Calculated properties

| formula | space group | case | method | remark | result |
|---|---|---|---|---|---|
| pristine (111) facet of Ag | - | ordered monolayer of the alkyne C12H5F17 (R-C≡CH → RCC* + ½ H2, R = 1H,1H,2H,2H-perfluorodecyl), coverage 2.78 molecules nm⁻², 1 per surface cell | BEEF-vdW on rev-vdW-DF2 geometries | not checked against measurements | monolayer formation energy per molecule from the uncoated substrate and the vapor (negative values favorable) -0.53 eV; substrate work function before coating 4.65 eV |
| elementary step Rh(hfac)* → Rh* + hfac* on the Rh(100) surface | - | hfac: hexafluoroacetylacetonate | RPBE//rev-vdW-DF2 | this method puts whole depositions too far uphill; a bond is so stretched that an adsorbate may be little more than its pieces | reaction energy with each species adsorbed separately -0.18 eV |
| gaseous Sb(OH)(OiPr)2⁻ | - | doublet, anion of: hydroxodiisopropoxoantimony | ωB97X-D3(BJ) | - | zero-point energy E$_{ZP}$ 5.664 eV |
| CoSi2 | Fm-3m | randomly placed Co atoms on Si sites, 2.9 per 100 lattice sites, or 4% of the Si sites, begun with parallel moments | LDA on PBEsol geometries | - | mean absolute local magnetic moment 0.01 Bohr magnetons; max. abs. site magnetic moment 0.62 Bohr magnetons |
| α-cristobalite SiO$_2$(101) slab bearing 4.9 single silanols (≡Si-OH) per square nanometer of surface | - | band of the Si-O stretch of O bonded to Ga and Si (one mode per cell) at the reacting site after the step O-SiMe3* + GaMe3 → O-GaMe2* + SiMe4 (earlier: SiMe3(NMe2) binds at O-H and loses NMe2 as HNMe2), 1.6 nm² per periodic cell | rev-vdW-DF2 | the product may have lower forms | d$_{avg}$ of the bonds involved in the stretching mode 1.612 angstrom |
| In-Ga-Zn oxide (amorphous, 2:1:3 metal atomic ratio) | - | Ga atom (bonded to 5 O; 3.07 Å from the defect) at an O vacancy (charge +2; the missing O was bonded to 3 In and 1 Ga; nearest metals In at 2.2 Å, In at 2.3 Å, In at 2.5 Å, Ga at 2.6 Å and Ga at 3.1 Å) | r2SCAN meta-GGA | not checked against measurements; a learned potential made the glass; without the cell's charged background, about 0.2 eV higher per unit of positive charge; with the core hole its sign may differ | initial-state ΔBE(Ga 1s) vs. the Ga mean in the defect-free film -0.28 eV; Ga 1s binding energy shift without final-state effects, relative to the same atom in the absence of the defect -0.06 eV |
| α-aluminum oxide | R$\bar{3}$c, #167 | $\mathrm{Mg_{Al}}$-$\mathrm{Zn_{Al}}$ complex, charge 0, spin 1, about C1 symmetry, nucleus: Mg with 6 O at 1.93 to 2.07 Å, part of the defect, 1.99 Å from the atom with the most spin | PBEsol on HSE06 geometries | the isotropic part lacks core polarization | ²⁵Mg isotropic hyperfine coupling constant 1.28 MHz; ²⁵Mg axial hyperfine parameter b (A∥ = a + 2b) 0.10 MHz |
| ordered Ga$_{0.5}$Al$_{0.5}$Sb | P$\bar{4}$m2, #115 | $\mathrm{Ir_{Ga}}$ center, atomically ordered alloy | DD-RSH-CAM | spin-orbit coupling matters here, and is left out; less sure for a partly filled d or f shell; a lower state may be missing | (1+/0) donor level above the valence band 0.31 eV; (1+/0) donor level below the conduction band 0.85 eV; (0/1−) acceptor level above the valence band 0.71 eV; (0/1−) acceptor level below the conduction band 0.45 eV |
| H$_3$PO$_4$ attack on a Sn(OH)-OSnOH cluster representing SnO with Sn–O bond rupture in aqueous medium | - | microsolvated by 3 extra waters, 1 mol/L etchant, metal binds the entering ligand first | ωB97M-V/SMD//B3LYP-D4 | this method missed its lab check; no saddle was found, so a constrained structure stands in for it; includes the metal's uptake of water; the metal may hold too few waters; forms with a further bridge, which can be much lower, were left out | TS2 electronic energy (Sn-O bond breaks, vs. free reactants) -168.5 kJ/mol |
| carbon | Fd$\bar{3}$m, #227 | $\mathrm{Zr_{C}}$ center, overall spin moment 0 μB when the defect charge is 0, 1 μB when it is -1 | HISS | such values missed their lab check | vertical optical ionization energy, electron to the conduction band, initial charge state -1 0.81 eV; vertical photoluminescence energy for hole capture at charge -1 5.21 eV |
| the aqueous cleavage of the Si-Br bond of Si(SiH3)3-Br (a cluster model of silicon after a halogen's etch) by water | - | 2 further explicit waters, in pure water, associative path | LC-ωPBE-D3(BJ)/SMD//B3LYP-D4 | this method missed its lab check; rough, as its top isn't a saddle | activation free energy at 25 °C (largest rise from the reactants or any earlier minimum) 27.2 kJ/mol; base-10 logarithm of the per-bond Eyring rate (s⁻¹) in neat water at 25 °C 8.0 |
| In-Ga-Zn oxide (amorphous, 1:1:4 metal atomic ratio) | - | Ga atom (bonded to 4 O; 3.08 Å from the defect) at an O vacancy holding two H (charge 0; as two H on metals; the missing O was bonded to 2 In and 2 Zn; nearest metals In at 2.0 Å, Zn at 2.1 Å, Zn at 2.2 Å, In at 2.9 Å and Ga at 3.1 Å) | r2SCAN meta-GGA | not checked against measurements; a learned potential made the glass; with the core hole its sign may differ | initial-state ΔBE(Ga 1s) vs. the Ga mean in the defect-free film 0.35 eV; Ga 1s binding energy shift without final-state effects, relative to the same atom in the absence of the defect 0.40 eV |
| beta-silicon nitride | - | $\mathrm{Pd_{Si}}$ center, charge -1, spin 3/2, about Cs symmetry, nucleus: N with 2 Si at 1.68 Å and 1 Pd at 2.03 Å, 2.03 Å from the atom with the most spin | HSE06 hybrid DFT | the ground state is unsure | isotropic part of the nitrogen-14 hyperfine tensor 19.1 MHz; ¹⁴N dipolar HFCC A$_{dip}$ (A∥ = A$_{iso}$ + 2A_dip) 2.62 MHz; ¹⁴N quadrupole coupling constant e²qQ/h -2.13 MHz; asymmetry parameter of the electric-field-gradient (EFG) tensor 0.38; net spin within the atom's Voronoi cell 0.258 electrons; site-projected net spin of s character (PAW sphere) 0.022 electrons |
| AuAl2 | Fm-3m | antisite disorder, long-range order parameter 0.00, where 1 is ordered and 0 random | DFT (PBEsol) | the lattice partly rebuilt itself on relaxing; a cell changed shape, which a film might not allow; not fully relaxed | typical Au–Au NN distance 2.87 angstrom; typical separation of Au from its nearest Al neighbour 2.54 angstrom; typical Al–Al NN distance 2.70 angstrom |
| non-crystalline Ga$_2$O$_3$ | - | O atom (bonded to 3 Ga; 2.65 Å from the defect) at an O vacancy (charge +2; the missing O was bonded to 4 Ga; nearest metals Ga at 2.1 Å, Ga at 2.1 Å, Ga at 2.3 Å, Ga at 2.4 Å and Ga at 3.1 Å) | r2SCAN meta-GGA | such values missed their lab check; a learned potential made the glass | ¹⁷O quadrupolar coupling constant C_Q 6.04 MHz; EFG tensor asymmetry 0.27 |
| diffusion of the interstitial N along the coincidence interface of Al-terminated θ-CuAl2(001) with O-terminated α-quartz SiO2(0001) | - | 3:5 lattice match, 15° rotation, strains of 3.5% and -0.4% in SiO$_2$ | DFT (PBEsol) | the same calculation in r2SCAN missed its lab check; an idealized interface; some host atoms leave their sites in the lowest form | [010] migration barrier 2.12 eV; [$\bar{1}$00] migration barrier 2.12 eV; minimum migration barrier over directions, relative to the bulk value 0.57 eV; migration barrier in the easiest direction minus the bulk's, plus the segregation energy -0.47 eV |
| GaN(10$\bar{1}$0) with each surface Ga terminated by one F and each surface N by one H | - | etch step *GaF + *NH + HCl(g) → *GaF-Cl + *NH-H (HCl splitting its H-Cl bond over GaF and NH), A$_{cell}$ = 0.99 nm² | r²SCAN+rVV10 | - | Ga-Cl distance at the transition state (a bond that the reaction forms) 2.54 Å; N-H distance at the transition state (a bond that the reaction forms) 1.23 Å; scissile Cl–H bond length in the transition structure 1.59 angstrom; transition-state imaginary frequency ν‡ (lower limit) 502 cm⁻¹ |
| amorphous In-Ga-Zn oxide (In:Ga:Zn = 1:3:6) | - | Ga atom (bonded to 4 O; 3.39 Å from the defect) at an O vacancy holding two H (charge +2; as one H on metal and a hydroxyl; the missing O was bonded to 1 Ga and 3 Zn; nearest metals Ga at 1.6 Å, Zn at 2.1 Å, Zn at 2.1 Å, Zn at 2.6 Å and In at 3.4 Å) | r2SCAN meta-GGA | not checked against measurements; a learned potential made the glass; without the cell's charged background, about 0.2 eV higher per unit of positive charge; with the core hole its sign may differ | initial-state ΔBE(Ga 1s) vs. the Ga mean in the defect-free film 0.09 eV; Ga 1s binding energy shift without final-state effects, relative to the same atom in the absence of the defect 0.02 eV |
| slab of hexagonal wurtzite AlN(0001) in contact on both sides with the (0001) surface of short-circuited ruthenium electrodes | - | 8 cation planes thick, hcp Ru strained to fit the film, abrupt single-domain model, with 1/3 H added for each outermost cation at its top interface, polarized toward the top interface, planes counted from the interface that the polarization points away from | r²SCAN+rVV10 | not checked against measurements | out-of-plane polar cation–anion displacement in cation layer 1 0.57 angstrom; out-of-plane polar cation–anion displacement in cation layer 2 0.59 angstrom; out-of-plane polar cation–anion displacement in cation layer 3 0.59 angstrom; out-of-plane polar cation–anion displacement in cation layer 4 0.59 angstrom; out-of-plane polar cation–anion displacement in cation layer 5 0.59 angstrom; out-of-plane polar cation–anion displacement in cation layer 6 0.59 angstrom |
| a free-standing (001) film of 6 cation layers cut from brookite (Pbca) TiO2 | - | indexed on a 9.2 × 5.4 × 5.1 Å cell, with 1 × (3 O replaced by 2 N) on each face per 50 Å² cell | r²SCAN+rVV10 | not checked against measurements | average net cation charge from Bader analysis in cation layer 1 from the surface, mean of both surfaces 2.18 e; average net cation charge from Bader analysis in cation layer 2 from the surface, mean of both surfaces 2.31 e; average net cation charge from Bader analysis in cation layer 3 from the surface, mean of both surfaces 2.34 e |
| S substituting for Cu at the (112)[1-10] symmetric tilt grain boundary in θ-CuAl2 | - | one solute atom per 0.83 nm² | r2SCAN meta-GGA | not checked against measurements; may depend strongly on the coverage; the fracture surfaces are metastable | free-surface segregation energy from its most stable form, off the lattice sites beside an empty Cu site, in bulk CuAl2 (negative if bound) (solute at its most stable site on either fracture surface) -3.69 eV |
| gas-phase protolysis Mo((CH3)3CN)2(N(CH3)2)2 + CH3OH → Mo((CH3)3CN)2(N(CH3)2)(CH3O) + HN(CH3)2 | - | - | ωB97M-V//ωB97X-D3(BJ) | this method missed its lab check on activation energies | activation enthalpy at 298 K relative to the separated reactants on the singlet surface 0.2 kJ/mol |
| zircon (ZrSiO$_4$) | - | $\mathrm{P_{Si}}$ center, charge -2, spin 1/2, about C1 symmetry, nucleus: Zr with 8 O at 2.10 to 2.34 Å, 3.1 Å from the atom with the most spin | HSE06 hybrid DFT | this charge is never the stable one; the isotropic part is numerically unsure by about 3 MHz; the isotropic part lacks core polarization | ⁹¹Zr Fermi contact term A$_{iso}$ 7.17 MHz |
| monoclinic zirconium dioxide | - | $\mathrm{Mg_{Zr}}$-$\mathrm{V_{O}}$ complex, charge +1, spin 1/2, on the O site with 3 Zr at a mean 2.09 Å, about C1 symmetry, nucleus: Mg with 6 O at 2.06 to 2.19 Å, part of the defect, 2.19 Å from the atom with the most spin | PBEsol on HSE06 geometries | this charge is never the stable one; the isotropic part lacks core polarization | ²⁵Mg isotropic hyperfine coupling constant 2.26 MHz; ²⁵Mg axial hyperfine parameter b (A∥ = a + 2b) -0.25 MHz |